Calculated properties

We ran DFT (r2SCAN) on migration of the Co interstitial in Si2N2O (Cmc21) (path: the lowest for long-range travel along one line, charge +1) (remark: a rival form or path lies close; the supercell may bias an open shell's anisotropy; not checked against measurements) and found that its lowest principal value of the elastic dipole difference, saddle point minus orientation-averaged ground state (positive = expansive) is 3.9 eV, its second-largest eigenvalue of the migration dipole tensor P_sad − ⟨Pgs⟩, ground state averaged over its orientations, positive sign for dilation is 4.2 eV and its largest principal value of the saddle-point elastic dipole tensor relative to the orientationally averaged ground-state dipole tensor (positive for lattice expansion) is 8.0 eV.

When La diffusing by the vacancy mechanism in titanium silicide TiSi (Pnma) (substituting for Si, with an Si vacancy partner, cell setting b < c < a) is calculated with RPBE on r2SCAN geometries (remark: not checked against measurements; the host rearranges differently round the pair and the lone vacancy; in the lowest pair an atom of Ti has filled the Si vacancy and left its own site empty), the solute–vacancy binding enthalpy at 0 K (positive when the pair is bound) is 2.10 eV.

We ran r2SCAN+rVV10 on the etch step *AlBr2 + HBr(g) → *AlBr2-Br + H (on 1 Br) (HBr splitting its H-Br bond; once the site has reacted with 2 HBr) on unterminated a-Al2O3 slab (site Al initially bonded to O (1.70 Å), O (1.78 Å), O (1.83 Å) and Br (2.29 Å), 1.11 nm² cell) (remark: one patch of a glass that a learned potential made; the path only exchanges a proton, and ends with the molecule whole; the reference surface relaxed to a lower form; the site starts with other ligands than the equation's; charges from the smooth valence density) and found that its transition-state Bader charge q of the reacting oxygen atom is -1.65 e, its transition-state Bader charge q of the reacting aluminum atom is 2.44 e, its transition-state Bader charge q of the reacting bromine atom is -0.48 e and its transition-state Bader charge q of the reacting hydrogen atom is 0.28 e.

When an O atom (bonded to 1 In and 2 Zn at 1.88 to 2.07 Å) in a-InGaZnO (In:Ga:Zn = 4:1:1) (defect-free, melt-quenched sample 7) is calculated with LAK on r2SCAN geometries (remark: such values missed their lab check; a learned potential made the glass), the ¹⁷O QCC (C_Q) is 4.87 MHz.

We ran BEEF-vdW on rev-vdW-DF2 geometries on an ordered monolayer of the phosphonic acid C18H39O3P (R-PO(OH)2 → RPO3H* + H*, R = octadecyl, H* on a surface anion) on bare rutile TiO2(110) (remark: not checked against measurements; sensitive to the slab's thickness; a small difference, which magnifies errors; at one density or more, not every molecule is bonded to the surface; at one density or more, protons moved, so the layer isn't quite the equation's product) and found that its energy change per molecule added on taking the packing density from 3.49 to 5.23 per nm² (negative if energy is released) is -1.1 eV.

We ran LAK on r2SCAN geometries on an In atom (bonded to 5 O; 3.16 Å from the defect) at interstitial H (charge +1; as a hydroxyl; nearest metals Zn at 2.3 Å, In at 2.6 Å, In at 2.7 Å, In at 2.8 Å and In at 3.0 Å) in amorphous In-Zn oxide (In:Zn = 2:1) (remark: such values missed their lab check, which had only other elements; a learned potential made the glass) and found that its C_Q (e²qQ/h) of ¹¹⁵In is 179 MHz.

We ran LAK on r2SCAN geometries on an In atom (with a share of the trapped electrons; neighbours O at 2.15, 2.18, 2.18 and 2.22 Å; nearest metal In at 2.90 Å; 1.77 Å from the defect) at an O vacancy holding one H (charge -1; as H on metal; the missing O was bonded to 4 In; nearest metals In at 1.7 Å, In at 1.8 Å, In at 2.2 Å, In at 2.4 Å and Zn at 3.2 Å) in a-InGaZnO (In:Ga:Zn = 5:1:3) (remark: such values missed their lab check, which had only other elements; a learned potential made the glass; it may ionize in a larger cell; metals trap two of the electrons, and in HSE06 such forms are almost never as stable as charge +1) and found that its C_Q (e²qQ/h) of ¹¹⁵In is 111 MHz and its EFG tensor asymmetry is 0.18.

When Be_B–Mg_B in c-BN (ground-state configuration in each charge state) is calculated with DFT (r2SCAN) (remark: the pair may not be bound; not checked against measurements), the lowest principal elastic dipole moment at charge -2 and EF = Ev (positive sign: defect expands the lattice) is 29.0 eV, the second-largest principal value of the elastic dipole tensor Pij at q = -2 with the Fermi level at the valence band edge (positive sign for expansion) is 33.6 eV and the highest principal component of the elastic dipole tensor, P_max (charge state -2, Fermi level at the valence band maximum, positive for expansion of the host) is 35.2 eV.

We ran DFT (r2SCAN) on an O atom (bonded to 1 In and 2 Zn; to 1 In and 3 Zn without the defect; 3.45 Å from the defect) at an O vacancy with one H 3.9 Å away (charge -1; as H on metal; the missing O was bonded to 2 Ga and 1 Zn; the metals nearest to the vacant site are Zn at 1.2 Å, Ga at 1.8 Å, Ga at 2.2 Å, Zn at 3.1 Å and Zn at 3.6 Å) in amorphous In-Ga-Zn oxide (In:Ga:Zn = 1:3:2) (remark: not checked against measurements; a learned potential made the glass; metals trap two of the electrons, and in HSE06 such forms are almost never as stable as charge +1; includes a lasting rearrangement of the glass; without the cell's charged background, about 0.2 eV higher per unit of positive charge; with the core hole its sign may differ) and found that its initial-state oxygen 1s core-electron binding energy minus its mean value in the film without defects is -0.47 eV and its initial-state O 1s core-level binding energy shift relative to the same atom in the defect-free structure is -0.39 eV.

When Rh_i in 4H-SiC (4H polytype, charge +2, spin 1/2, about Cs symmetry, nucleus: Si with 4 C at 1.85 to 1.94 Å, 2.65 Å from the atom with the most spin) is calculated with hybrid DFT (HSE06) (remark: the isotropic part lacks core polarization), the Fermi-contact hyperfine coupling a for silicon-29 is -18.9 MHz and the b(²⁹Si) (A∥ = a + 2b) is -1.58 MHz.

When an isolated Co adatom on strained Ir(111) (in-plane εxx = εyy = −3%) is calculated with transition-state theory on PBEsol with r2SCAN+rVV10's prefactor (remark: not checked against measurements), the single-path hopping rate in the most favourable direction at 25 °C is 1e+09 s⁻¹, the single-path hopping rate in the most favourable direction at 100 °C is 4.7e+09 s⁻¹, the single-path hopping rate in the most favourable direction at 250 °C is 2.7e+10 s⁻¹ and the single-path hopping rate in the most favourable direction at 400 °C is 7.1e+10 s⁻¹.

When the surface step MoO(OH)Cl2* + H* ⟶ MoOCl2* + H2O* on Mo5Si3(110) terminated by Si is calculated with harmonic transition-state theory on RPBE//rev-vdW-DF2 (remark: close to its periodic image, so may depend on the cell's size; the barrier may be far too high, as the path may not begin at the reactant's lowest pose; only an estimate, as no saddle converged), the log10 of the reverse rate constant in s⁻¹ at 300 °C, per site at unit coverages is 4.2.

When V_O + F near the interface of a-La2O3 on a-SiO2 (distance from interface 1 into the amorphous La2O3: 0.5 Å) is calculated with DFT (r2SCAN) (remark: one site in one model; includes a wider rearrangement of the stack; not checked against measurements), the binding energy of F relative to interstitial F at 4.8 Å into the amorphous SiO2, positive for bound, EF at the a-La2O3 CBM is 1.17 eV.

We ran DFT (r2SCAN) on β-Ga2O3 (C2/m) with V on 1.67% of the Ga sites (6.3×10²⁰ cm⁻³) (periodic array of neutral dopants, site beside 6 O, at the undoped r2SCAN lattice, no spin-orbit coupling) (remark: not checked against measurements) and found that its spin magnetic moment per dopant atom is 2 μB, its local magnetic moment of V is 1.85 μB and its spin moment on the atoms adjacent to V is -0.03 μB.

We ran rev-vdW-DF2 on Ru(dmpd)2* → Ru(CH3C(CH)CHC(CH2)CH3)(dmpd)* + H* on Ru(10-15) + 5.9 CO/nm² (1.69 nm² cell, dmpd: 2,4-dimethylpentadienyl) (remark: this method missed its lab check on clean surfaces' barriers; any barrier to entering the layer is left out) and found that its Ea,app (from the gas-phase reactant) is -3.51 eV.

When the reaction NiCp(NO)* → Ni(cyclo[CCHCHCHCH])(NO)* + H* on Ni/Si-terminated NiSi(111) precovered with 2.6 H per nm² (A = 1.16 nm²) is calculated with r2SCAN+rVV10//rev-vdW-DF2 (remark: the same calculation in rev-vdW-DF2 missed its lab check on clean surfaces' barriers; the layer rearranges into a higher form than its reference, and a lower one may exist), the reaction barrier measured from the adsorbed reactant is 1.69 eV, the Ea,app (from the gas-phase reactant) is -1.15 eV and the transition-state destabilization relative to the clean surface, both energies referenced to the gas (positive = less stable) is 0.43 eV.

When SiGe (F-43m) with Cd on 6.25% of the Si sites (1.5×10²¹ cm⁻³) (ordered alloy, periodic array of neutral dopants, at the undoped r2SCAN lattice, no spin-orbit coupling) is calculated with HSE06 on r2SCAN geometries (remark: this method missed its lab check), the calculated energy gap change due to doping, between the band edges of host character is -0.426 eV.

We ran hybrid DFT (HSE06) on Sn on Si's site next to interstitial Na in α-quartz SiO2 (P3221) (in its lowest form at each charge) (remark: the supercell may bias an open shell's anisotropy; depends on the cell's size; not checked against measurements) and found that its rate of change of formation energy with (001) in-plane biaxial tensile strain at charge 0 is -140 meV/%, its rate of change of the formation energy with uniaxial-stress tensile strain along [100], q = 0, lowest value over orientations is -112 meV/% and its rate of change of the formation energy with uniaxial-stress tensile strain along [100], q = 0, highest value over orientations is -38 meV/%.

When a non-defective Si–O bond near the interface of HfO2/SiO2 on strained Si0.75Ge0.25(001) (lattice-matched to Si) (1.7 Å into the amorphous SiO2 from interface 1, the upper (001) face of Si0.75Ge0.25 against SiO2, total charge 0, reaction: among the atoms of Si-O + H2, a step that breaks Hf-H and H-H and forms O-H and Si-H) is calculated with hybrid DFT (HSE06) (remark: one path at one site in one model; not checked against measurements), the total-energy change from initial to final state is 1.94 eV.

When Ta_Hf–O_i in ordered Hf0.5Zr0.5O2 (Pc) (ordered alloy, lowest-energy configuration for each charge state) is calculated with hybrid DFT (HSE06) (remark: the supercell may bias an open shell's anisotropy; not checked against measurements), the lowest principal elastic dipole moment at charge -2 and EF = Ev (positive sign: defect expands the lattice) is 0.8 eV, the second-largest principal value of the elastic dipole tensor Pij at q = -2 with the Fermi level at the valence band edge (positive sign for expansion) is 4.9 eV and the highest principal component of the elastic dipole tensor, P_max (charge state -2, Fermi level at the valence band maximum, positive for expansion of the host) is 17.6 eV.

We ran r2SCAN+rVV10//rev-vdW-DF2 on the surface reaction CH3I_ads → CH3_ads + I_ads on single-crystal Pt(111) (remark: not checked against measurements) and found that its ΔE of reaction with adsorbates at infinite separation is -1.53 eV.

We ran r2SCAN+rVV10 on wurtzite GaN alloyed with Be and Hf at 4.17% and 4.17% of the cation sites, respectively (zero external stress, random alloy modelled by one Ga44Be2Hf2N48 SQS) and found that its mass per unit volume is 6.299 g/cc, its effective polar phonon frequency (⊥ c) is 553 cm-1 and its effective polar optical phonon frequency parallel to the c axis is 527 cm-1.

We ran r2SCAN molecular dynamics on one impact of a neutral 25 eV Xe atom on pristine Cu(111) (incident perpendicular to a 0 K slab, targeted 0.1 Å from the uppermost Cu atom, undeflected path passing 0.10 Å from a top Cu atom and 1.36 Å from one 2.1 Å below the top, depths positive below and negative above the uppermost host atom) (remark: one trajectory, not a mean) and found that its kinetic energy of the projectile at t = 64.8 fs is 1.92 eV, its kinetic energy of the projectile at t = 105 fs is 0.24 eV, its kinetic energy of the projectile at t = 236.6 fs is 0.95 eV, its kinetic energy of the projectile at t = 356.1 fs is 2.08 eV, its kinetic energy of the projectile at t = 430.3 fs is 2.08 eV and its kinetic energy of the projectile at t = 538 fs is 1.92 eV.

We ran DD-PBE0 on r2SCAN geometries on the Ge interstitial defect in hydrogenated a-C with 36 at.% H (defect charge 0, ensemble average over cells) (remark: not checked against measurements; the glass is a bond-switching model; an electronic state is unsure; charge or spin leaves the guest in some cells; a lower path may be missing; the glass settles at the lowest site, which raises the barrier) and found that its effective migration barrier over 10 Å, measured from the lowest site is 2.80 eV.